formula & symmetry & case & experiment & method & remark & WF [eV] \\
\hline
Ca$_2$Pd$_3$ & - & (110) slab, about 9 Å thick & - & DFT-PBEsol & - & 3.64 \\
MgSc$_3$Pd$_2$ & - & (110) slab, about 12 Å thick & - & DFT (r2SCAN) & - & 3.69 \\
HfCrP(10$\bar{1}$0) surface & No. 189 & 5.7 Å film & - & DFT-PBEsol & - & 3.98 \\
Ir$_4$Rh$_4$Ni(100) surface & No. 139 & 8.0 Å film & - & DFT (r2SCAN) & - & 4.64 \\
Se(010) surface & No. 63 & 7.8 Å film & Se (gray, P3121): work function = 5.9 eV (listed as electronic, not thermal, work function) & DFT (r2SCAN) & - & 5.08 \\
Fe$_3$Si$_4$(001) surface & No. 12 & 13.3 Å film & - & hybrid DFT (HSE06) & doubtful & 4.26 \\
CoCu$_3$In$_6$(11$\bar{2}$0) surface & No. 156 & 8.9 Å film & - & DFT (r2SCAN) & - & 4.34 \\
Ga$_2$V$_2$O$_7$(010) surface & No. 12 & 4.3 Å film & - & DFT-PBEsol & - & 4.39 \\
HfPdSb(010) surface & No. 62 & 8.7 Å film & - & DFT-PBEsol & - & 4.20 \\
Sc$_3$GaO(10$\bar{1}$0) surface & No. 194 & 5.3 Å film & - & DFT-PBEsol & - & 3.98 \\
BaGa$_4$(100) surface & No. 139 & 9.1 Å film & - & DFT (r2SCAN) & - & 3.55 \\
Sr4RhAg & C2/c & (001) surface, 11.5 Å film & - & r2SCAN+D3(BJ)-ATM & - & 2.48 \\
TiCuAl(11$\bar{2}$0) surface & No. 187 & 10.5 Å film & - & r2SCAN+rVV10 & - & 4.52 \\
Mg$_4$Pt$_2$GaSi(11$\bar{2}$0) surface & No. 187 & 8.6 Å film & - & hybrid DFT (HSE06) & - & 4.20 \\
PuSb & Fm-3m & (001) surface, 12.3 Å film & - & HSEsol & - & 4.28 \\
Sc$_5$HfZn$_6$(010) surface & No. 65 & 7.0 Å film & - & DFT (r2SCAN) & - & 3.94 \\